Calculated properties

When Li14P2O3N6 (P-3) is calculated with r2SCAN meta-GGA, the rms displacement of Li along c at 298 K is 0.098 Å, the u_rms of Li perpendicular to c at 298 K is 0.101 Å, the rms displacement of P along c at 298 K is 0.061 Å, the u_rms of P perpendicular to c at 298 K is 0.056 Å, the rms displacement of O along c at 298 K is 0.069 Å and the u_rms of O perpendicular to c at 298 K is 0.079 Å.

We ran r2SCAN meta-GGA on Ca2SiB2O7 (P-421m) and found that its rms displacement of O along c at 298 K is 0.068 Å and its u_rms of O perpendicular to c at 298 K is 0.071 Å.

We ran r2SCAN meta-GGA on CaF6Si (R-3) and found that its rms displacement of Ca along c at 298 K is 0.102 Å, its u_rms of Ca perpendicular to c at 298 K is 0.109 Å, its rms displacement of Si along c at 298 K is 0.090 Å, its u_rms of Si perpendicular to c at 298 K is 0.099 Å, its rms displacement of F along c at 298 K is 0.145 Å and its u_rms of F perpendicular to c at 298 K is 0.144 Å.

We ran r2SCAN meta-GGA on CsK2O8P2Yb (P-3m1) and found that its rms displacement of Cs along c at 298 K is 0.105 Å, its u_rms of Cs perpendicular to c at 298 K is 0.135 Å, its rms displacement of K along c at 298 K is 0.158 Å, its u_rms of K perpendicular to c at 298 K is 0.113 Å, its rms displacement of Yb along c at 298 K is 0.091 Å and its u_rms of Yb perpendicular to c at 298 K is 0.068 Å.

When Sr2Mn2O4Se (Pnma) is calculated with r2SCAN meta-GGA, the rms displacement u_rms of Sr along [100] at T = 298 K is 0.099 Å, the u_rms(Sr) along b at 298 K is 0.092 Å, the rms displacement of Sr along c at 298 K is 0.095 Å, the rms displacement u_rms of Mn along [100] at T = 298 K is 0.084 Å, the u_rms(Mn) along b at 298 K is 0.075 Å and the rms displacement of Mn along c at 298 K is 0.094 Å.

When AlO6Sc3 (R-3) is calculated with r2SCAN meta-GGA, the rms displacement of Sc along c at 298 K is 0.061 Å, the u_rms of Sc perpendicular to c at 298 K is 0.058 Å, the rms displacement of Al along c at 298 K is 0.061 Å, the u_rms of Al perpendicular to c at 298 K is 0.058 Å, the rms displacement of O along c at 298 K is 0.070 Å and the u_rms of O perpendicular to c at 298 K is 0.066 Å.

When Sm(HCO2)3 (R3m) is calculated with r2SCAN meta-GGA, the rms displacement of Sm along c at 298 K is 0.071 Å, the u_rms of Sm perpendicular to c at 298 K is 0.075 Å, the rms displacement of H along c at 298 K is 0.117 Å, the u_rms of H perpendicular to c at 298 K is 0.235 Å, the rms displacement of C along c at 298 K is 0.087 Å and the u_rms of C perpendicular to c at 298 K is 0.112 Å.

When Ba2CaAl2P4 (C2/m) is calculated with r2SCAN+rVV10, the rms displacement u_rms of Al along [100] at T = 298 K is 0.088 Å, the u_rms(Al) along b at 298 K is 0.086 Å, the rms displacement of Al along c at 298 K is 0.095 Å, the rms displacement u_rms of P along [100] at T = 298 K is 0.091 Å, the u_rms(P) along b at 298 K is 0.087 Å and the rms displacement of P along c at 298 K is 0.090 Å.

When RbZn2(HPO4)(PO4) (P-1) is calculated with r2SCAN meta-GGA, the rms displacement u_rms of O along [100] at T = 298 K is 0.146 Å, the u_rms(O) along b at 298 K is 0.141 Å and the rms displacement of O along c at 298 K is 0.139 Å.

When Cr2GaO8Rb (C2/m) is calculated with r2SCAN meta-GGA, the rms displacement u_rms of Rb along [100] at T = 298 K is 0.181 Å, the u_rms(Rb) along b at 298 K is 0.151 Å, the rms displacement of Rb along c at 298 K is 0.117 Å, the rms displacement u_rms of Ga along [100] at T = 298 K is 0.096 Å, the u_rms(Ga) along b at 298 K is 0.080 Å and the rms displacement of Ga along c at 298 K is 0.110 Å.

When hcp Lu is calculated with r2SCAN meta-GGA, the rms displacement of Lu along c at 298 K is 0.091 Å and the u_rms of Lu perpendicular to c at 298 K is 0.088 Å.

We ran r2SCAN meta-GGA on Dy-211 (BaCuDy2O5) and found that its rms displacement u_rms of Ba along [100] at T = 298 K is 0.079 Å, its u_rms(Ba) along b at 298 K is 0.080 Å, its rms displacement of Ba along c at 298 K is 0.093 Å, its rms displacement u_rms of Dy along [100] at T = 298 K is 0.060 Å, its u_rms(Dy) along b at 298 K is 0.061 Å and its rms displacement of Dy along c at 298 K is 0.061 Å.